{"formula": "low-density non-crystalline InGaZnO4 (mass density 5.24 g/cm³)", "case": "O atom (of a hydroxyl; neighbours Ga at 1.88 Å (which has 4 O), In at 2.15 Å (5 O); H at 0.966 Å; 0.97 Å from the defect) at interstitial H (charge +1; as a hydroxyl; nearest metals Ga at 2.4 Å, In at 2.6 Å, Zn at 3.2 Å, Zn at 3.4 Å and Ga at 3.8 Å), broadening of 1 eV, energy axis shifted so the ZnO peak matches experiment", "xc": "LAK with a full core hole on r2SCAN geometries", "remark": "such values missed their lab check; a learned potential made the glass; the structure isn't a minimum in HSE06", "onset of the O K-edge absorption (where the cross-section reaches 0.25 Mb) [eV]": 533.57, "centroid of the O K-edge absorption (over 528 to 548 eV) [eV]": 539.64, "peak energy of the O K-edge absorption (1st of 4 peaks) [eV]": 535.5, "peak energy of the O K-edge absorption (2nd of 4 peaks) [eV]": 537.9, "peak energy of the O K-edge absorption (3rd of 4 peaks) [eV]": 541.2, "peak energy of the O K-edge absorption (4th of 4 peaks) [eV]": 546.9}